Task: estimate the r²SCAN+rVV10 result for non-crystalline Ge<sub>27</sub>Se<sub>50</sub>S<sub>23</sub> (remark: a learned potential made the glass).
Answer: constant-volume specific heat (harmonic approximation, 500 K) 0.364 kJ/(kg K) and constant-volume specific heat (harmonic approximation, 600 K) 0.367 kJ/(kg K)

Task: estimate the r2SCAN result for a-Ni<sub>51</sub>Ta<sub>24</sub>Zr<sub>14</sub>P<sub>11</sub> (remark: a learned potential made the glass).
Answer: constant-volume specific heat (harmonic approximation, 500 K) 0.271 kJ/(kg K) and constant-volume specific heat (harmonic approximation, 600 K) 0.273 kJ/(kg K)

Task: estimate the r²SCAN+rVV10 result for non-crystalline 50La<sub>2</sub>O<sub>3</sub>·50Nb<sub>2</sub>O<sub>5</sub> (remark: a learned potential made the glass).
Answer: constant-volume specific heat (harmonic approximation, 500 K) 0.456 kJ/(kg K) and constant-volume specific heat (harmonic approximation, 600 K) 0.470 kJ/(kg K)

Task: estimate the r2SCAN result for non-crystalline Fe<sub>56</sub>B<sub>22</sub>P<sub>22</sub> (remark: a learned potential made the glass).
Answer: constant-volume specific heat (harmonic approximation, 500 K) 0.573 kJ/(kg K) and constant-volume specific heat (harmonic approximation, 600 K) 0.586 kJ/(kg K)

Task: estimate the r2SCAN result for a-Ni<sub>50</sub>Ti<sub>28</sub>B<sub>22</sub> (remark: a learned potential made the glass).
Answer: constant-volume specific heat (harmonic approximation, 500 K) 0.519 kJ/(kg K) and constant-volume specific heat (harmonic approximation, 600 K) 0.528 kJ/(kg K)

Task: estimate the r²SCAN+rVV10 result for non-crystalline Si<sub>77</sub>B<sub>5</sub>N<sub>18</sub> (at.%, ρ = 2.387 g/cm³) (remark: a learned potential made the glass).
Answer: constant-volume specific heat (harmonic approximation, 100 K) 0.267 kJ/(kg K), constant-volume specific heat (harmonic approximation, 150 K) 0.436 kJ/(kg K), constant-volume specific heat (harmonic approximation, 200 K) 0.567 kJ/(kg K), constant-volume specific heat (harmonic approximation, 250 K) 0.664 kJ/(kg K), constant-volume specific heat (harmonic approximation, 300 K) 0.735 kJ/(kg K) and constant-volume specific heat (harmonic approximation, 400 K) 0.828 kJ/(kg K)

Task: estimate the r²SCAN+rVV10 result for non-crystalline 63.8HfO<sub>2</sub>·29.8ZrO<sub>2</sub>·6.4Al<sub>2</sub>O<sub>3</sub> (remark: a learned potential made the glass).
Answer: constant-volume specific heat (harmonic approximation, 100 K) 0.131 kJ/(kg K), constant-volume specific heat (harmonic approximation, 150 K) 0.200 kJ/(kg K), constant-volume specific heat (harmonic approximation, 200 K) 0.256 kJ/(kg K), constant-volume specific heat (harmonic approximation, 250 K) 0.298 kJ/(kg K), constant-volume specific heat (harmonic approximation, 300 K) 0.328 kJ/(kg K) and constant-volume specific heat (harmonic approximation, 400 K) 0.368 kJ/(kg K)

Q: What does r²SCAN+rVV10 give for amorphous B67Si24N9 at 2.292 g/cm³ (remark: a learned potential made the glass)?
A: The constant-volume specific heat (harmonic approximation, 500 K) is 1.30 kJ/(kg K) and the constant-volume specific heat (harmonic approximation, 600 K) is 1.39 kJ/(kg K).

Q: What does r²SCAN+rVV10 give for non-crystalline Hf<sub>0.65</sub>Sc<sub>0.35</sub>O<sub>0.73</sub>N<sub>0.73</sub> (remark: a learned potential made the glass)?
A: The constant-volume specific heat (harmonic approximation, 100 K) is 0.124 kJ/(kg K), the constant-volume specific heat (harmonic approximation, 150 K) is 0.187 kJ/(kg K), the constant-volume specific heat (harmonic approximation, 200 K) is 0.237 kJ/(kg K), the constant-volume specific heat (harmonic approximation, 250 K) is 0.274 kJ/(kg K), the constant-volume specific heat (harmonic approximation, 300 K) is 0.302 kJ/(kg K) and the constant-volume specific heat (harmonic approximation, 400 K) is 0.337 kJ/(kg K).

Task: estimate the r²SCAN+rVV10 result for non-crystalline Ga<sub>17</sub>Ge<sub>28</sub>Se<sub>55</sub> (remark: a learned potential made the glass).
Answer: constant-volume specific heat (harmonic approximation, 500 K) 0.324 kJ/(kg K) and constant-volume specific heat (harmonic approximation, 600 K) 0.326 kJ/(kg K)

Task: estimate the r²SCAN+rVV10 result for non-crystalline (In<sub>2</sub>O<sub>3</sub>)<sub>0.681</sub>(GeO<sub>2</sub>)<sub>0.319</sub> (remark: a learned potential made the glass).
Answer: constant-volume specific heat (harmonic approximation, 100 K) 0.170 kJ/(kg K), constant-volume specific heat (harmonic approximation, 150 K) 0.247 kJ/(kg K), constant-volume specific heat (harmonic approximation, 200 K) 0.305 kJ/(kg K), constant-volume specific heat (harmonic approximation, 250 K) 0.348 kJ/(kg K), constant-volume specific heat (harmonic approximation, 300 K) 0.379 kJ/(kg K) and constant-volume specific heat (harmonic approximation, 400 K) 0.419 kJ/(kg K)

Task: estimate the r²SCAN+rVV10 result for amorphous Si53Al47 oxide (remark: a learned potential made the glass).
Answer: constant-volume specific heat (harmonic approximation, 500 K) 0.990 kJ/(kg K) and constant-volume specific heat (harmonic approximation, 600 K) 1.05 kJ/(kg K)

Task: estimate the r²SCAN+rVV10 result for non-crystalline Ge<sub>36</sub>Te<sub>32</sub>Se<sub>32</sub> (remark: a learned potential made the glass).
Answer: constant-volume specific heat (harmonic approximation, 500 K) 0.266 kJ/(kg K) and constant-volume specific heat (harmonic approximation, 600 K) 0.267 kJ/(kg K)

Q: What does r²SCAN+rVV10 give for non-crystalline Si<sub>0.63</sub>Al<sub>0.37</sub>O<sub>1.343</sub>N<sub>0.315</sub> (remark: a learned potential made the glass)?
A: The constant-volume specific heat (harmonic approximation, 100 K) is 0.235 kJ/(kg K), the constant-volume specific heat (harmonic approximation, 150 K) is 0.394 kJ/(kg K), the constant-volume specific heat (harmonic approximation, 200 K) is 0.531 kJ/(kg K), the constant-volume specific heat (harmonic approximation, 250 K) is 0.648 kJ/(kg K), the constant-volume specific heat (harmonic approximation, 300 K) is 0.744 kJ/(kg K) and the constant-volume specific heat (harmonic approximation, 400 K) is 0.888 kJ/(kg K).

Task: estimate the r²SCAN+rVV10 result for non-crystalline 66.7SiO<sub>2</sub>·23.3B<sub>2</sub>O<sub>3</sub>·10P<sub>2</sub>O<sub>5</sub> (remark: a learned potential made the glass).
Answer: constant-volume specific heat (harmonic approximation, 100 K) 0.279 kJ/(kg K), constant-volume specific heat (harmonic approximation, 150 K) 0.428 kJ/(kg K), constant-volume specific heat (harmonic approximation, 200 K) 0.557 kJ/(kg K), constant-volume specific heat (harmonic approximation, 250 K) 0.669 kJ/(kg K), constant-volume specific heat (harmonic approximation, 300 K) 0.766 kJ/(kg K) and constant-volume specific heat (harmonic approximation, 400 K) 0.919 kJ/(kg K)

Q: What does r²SCAN+rVV10 give for non-crystalline Ge<sub>20</sub>Sb<sub>22</sub>Te<sub>27</sub>Se<sub>31</sub> (remark: a learned potential made the glass)?
A: The constant-volume specific heat (harmonic approximation, 500 K) is 0.246 kJ/(kg K) and the constant-volume specific heat (harmonic approximation, 600 K) is 0.247 kJ/(kg K).

Task: estimate the r²SCAN+rVV10 result for non-crystalline (HfO<sub>2</sub>)<sub>0.6</sub>(ZrO<sub>2</sub>)<sub>0.4</sub> (remark: a learned potential made the glass).
Answer: constant-volume specific heat (harmonic approximation, 100 K) 0.130 kJ/(kg K), constant-volume specific heat (harmonic approximation, 150 K) 0.199 kJ/(kg K), constant-volume specific heat (harmonic approximation, 200 K) 0.253 kJ/(kg K), constant-volume specific heat (harmonic approximation, 250 K) 0.294 kJ/(kg K), constant-volume specific heat (harmonic approximation, 300 K) 0.323 kJ/(kg K) and constant-volume specific heat (harmonic approximation, 400 K) 0.360 kJ/(kg K)

Q: What does r²SCAN+rVV10 give for non-crystalline 78.8SiO<sub>2</sub>·16.4B<sub>2</sub>O<sub>3</sub>·4.8Al<sub>2</sub>O<sub>3</sub> (remark: a learned potential made the glass; the cells have voids)?
A: The constant-volume specific heat (harmonic approximation, 100 K) is 0.281 kJ/(kg K), the constant-volume specific heat (harmonic approximation, 150 K) is 0.432 kJ/(kg K), the constant-volume specific heat (harmonic approximation, 200 K) is 0.562 kJ/(kg K), the constant-volume specific heat (harmonic approximation, 250 K) is 0.673 kJ/(kg K), the constant-volume specific heat (harmonic approximation, 300 K) is 0.769 kJ/(kg K) and the constant-volume specific heat (harmonic approximation, 400 K) is 0.918 kJ/(kg K).

Q: What does r²SCAN+rVV10 give for an amorphous solid of 5.0% Ga, 20.0% Ge, 75.0% Se by atoms (remark: a learned potential made the glass)?
A: The constant-volume specific heat (harmonic approximation, 500 K) is 0.316 kJ/(kg K) and the constant-volume specific heat (harmonic approximation, 600 K) is 0.318 kJ/(kg K).

Q: What does r2SCAN give for a-W<sub>61</sub>Zr<sub>13</sub>Ti<sub>9</sub>Si<sub>17</sub> (remark: a learned potential made the glass)?
A: The constant-volume specific heat (harmonic approximation, 100 K) is 0.116 kJ/(kg K), the constant-volume specific heat (harmonic approximation, 150 K) is 0.145 kJ/(kg K), the constant-volume specific heat (harmonic approximation, 200 K) is 0.160 kJ/(kg K), the constant-volume specific heat (harmonic approximation, 250 K) is 0.169 kJ/(kg K), the constant-volume specific heat (harmonic approximation, 300 K) is 0.174 kJ/(kg K) and the constant-volume specific heat (harmonic approximation, 400 K) is 0.179 kJ/(kg K).

Q: What does r2SCAN give for a-Fe<sub>73</sub>Ta<sub>11</sub>B<sub>16</sub> (remark: a learned potential made the glass)?
A: The constant-volume specific heat (harmonic approximation, 100 K) is 0.190 kJ/(kg K), the constant-volume specific heat (harmonic approximation, 150 K) is 0.262 kJ/(kg K), the constant-volume specific heat (harmonic approximation, 200 K) is 0.304 kJ/(kg K), the constant-volume specific heat (harmonic approximation, 250 K) is 0.330 kJ/(kg K), the constant-volume specific heat (harmonic approximation, 300 K) is 0.347 kJ/(kg K) and the constant-volume specific heat (harmonic approximation, 400 K) is 0.366 kJ/(kg K).

Q: What does r2SCAN give for a-W<sub>61</sub>Ni<sub>39</sub> (remark: a learned potential made the glass; some cells are partly ordered)?
A: The constant-volume specific heat (harmonic approximation, 100 K) is 0.120 kJ/(kg K), the constant-volume specific heat (harmonic approximation, 150 K) is 0.149 kJ/(kg K), the constant-volume specific heat (harmonic approximation, 200 K) is 0.163 kJ/(kg K), the constant-volume specific heat (harmonic approximation, 250 K) is 0.170 kJ/(kg K), the constant-volume specific heat (harmonic approximation, 300 K) is 0.174 kJ/(kg K) and the constant-volume specific heat (harmonic approximation, 400 K) is 0.179 kJ/(kg K).

Task: estimate the r2SCAN result for amorphous Fe83B12P5 (remark: a learned potential made the glass).
Answer: constant-volume specific heat (harmonic approximation, 500 K) 0.484 kJ/(kg K) and constant-volume specific heat (harmonic approximation, 600 K) 0.491 kJ/(kg K)

Task: estimate the r²SCAN+rVV10 result for amorphous Hf93Al7 oxide (remark: a learned potential made the glass).
Answer: constant-volume specific heat (harmonic approximation, 500 K) 0.330 kJ/(kg K) and constant-volume specific heat (harmonic approximation, 600 K) 0.341 kJ/(kg K)

Task: estimate the r²SCAN+rVV10 result for non-crystalline 59.4SiO<sub>2</sub>·14.3B<sub>2</sub>O<sub>3</sub>·26.3ZrO<sub>2</sub> (remark: a learned potential made the glass).
Answer: constant-volume specific heat (harmonic approximation, 100 K) 0.245 kJ/(kg K), constant-volume specific heat (harmonic approximation, 150 K) 0.373 kJ/(kg K), constant-volume specific heat (harmonic approximation, 200 K) 0.479 kJ/(kg K), constant-volume specific heat (harmonic approximation, 250 K) 0.567 kJ/(kg K), constant-volume specific heat (harmonic approximation, 300 K) 0.641 kJ/(kg K) and constant-volume specific heat (harmonic approximation, 400 K) 0.752 kJ/(kg K)

Task: estimate the r²SCAN+rVV10 result for non-crystalline Si<sub>74</sub>N<sub>17</sub>O<sub>9</sub> (ρ = 2.383 g/cm³) (remark: a learned potential made the glass).
Answer: constant-volume specific heat (harmonic approximation, 500 K) 0.880 kJ/(kg K) and constant-volume specific heat (harmonic approximation, 600 K) 0.916 kJ/(kg K)

Task: estimate the r2SCAN result for a-Fe<sub>44</sub>Co<sub>37</sub>Nb<sub>12</sub>Si<sub>7</sub> (remark: a learned potential made the glass; some cells are partly ordered).
Answer: constant-volume specific heat (harmonic approximation, 100 K) 0.227 kJ/(kg K), constant-volume specific heat (harmonic approximation, 150 K) 0.307 kJ/(kg K), constant-volume specific heat (harmonic approximation, 200 K) 0.348 kJ/(kg K), constant-volume specific heat (harmonic approximation, 250 K) 0.371 kJ/(kg K), constant-volume specific heat (harmonic approximation, 300 K) 0.384 kJ/(kg K) and constant-volume specific heat (harmonic approximation, 400 K) 0.399 kJ/(kg K)

Q: What does r²SCAN+rVV10 give for amorphous Si69Ca31 oxynitride with 45% N (remark: a learned potential made the glass)?
A: The constant-volume specific heat (harmonic approximation, 100 K) is 0.245 kJ/(kg K), the constant-volume specific heat (harmonic approximation, 150 K) is 0.395 kJ/(kg K), the constant-volume specific heat (harmonic approximation, 200 K) is 0.520 kJ/(kg K), the constant-volume specific heat (harmonic approximation, 250 K) is 0.624 kJ/(kg K), the constant-volume specific heat (harmonic approximation, 300 K) is 0.709 kJ/(kg K) and the constant-volume specific heat (harmonic approximation, 400 K) is 0.833 kJ/(kg K).

Q: What does r²SCAN+rVV10 give for non-crystalline (TiO<sub>2</sub>)<sub>0.51</sub>(TeO<sub>2</sub>)<sub>0.49</sub> (remark: a learned potential made the glass)?
A: The constant-volume specific heat (harmonic approximation, 500 K) is 0.560 kJ/(kg K) and the constant-volume specific heat (harmonic approximation, 600 K) is 0.579 kJ/(kg K).

Q: What does r2SCAN give for amorphous Fe75.8Si13B9Nb2Ag0.2 (remark: a learned potential made the glass)?
A: The constant-volume specific heat (harmonic approximation, 100 K) is 0.239 kJ/(kg K), the constant-volume specific heat (harmonic approximation, 150 K) is 0.335 kJ/(kg K), the constant-volume specific heat (harmonic approximation, 200 K) is 0.390 kJ/(kg K), the constant-volume specific heat (harmonic approximation, 250 K) is 0.423 kJ/(kg K), the constant-volume specific heat (harmonic approximation, 300 K) is 0.444 kJ/(kg K) and the constant-volume specific heat (harmonic approximation, 400 K) is 0.468 kJ/(kg K).

Task: estimate the r²SCAN+rVV10 result for non-crystalline C<sub>84</sub>H<sub>16</sub> (at.%, ρ = 2.822 g/cm³) (remark: a learned potential made the glass; the glass is under strong stress).
Answer: constant-volume specific heat (harmonic approximation, 100 K) 0.0664 kJ/(kg K), constant-volume specific heat (harmonic approximation, 150 K) 0.182 kJ/(kg K), constant-volume specific heat (harmonic approximation, 200 K) 0.336 kJ/(kg K), constant-volume specific heat (harmonic approximation, 250 K) 0.510 kJ/(kg K), constant-volume specific heat (harmonic approximation, 300 K) 0.690 kJ/(kg K) and constant-volume specific heat (harmonic approximation, 400 K) 1.03 kJ/(kg K)

Task: estimate the r²SCAN+rVV10 result for non-crystalline 80.9HfO<sub>2</sub>·9.3Al<sub>2</sub>O<sub>3</sub>·9.8SiO<sub>2</sub> (remark: a learned potential made the glass).
Answer: constant-volume specific heat (harmonic approximation, 500 K) 0.374 kJ/(kg K) and constant-volume specific heat (harmonic approximation, 600 K) 0.388 kJ/(kg K)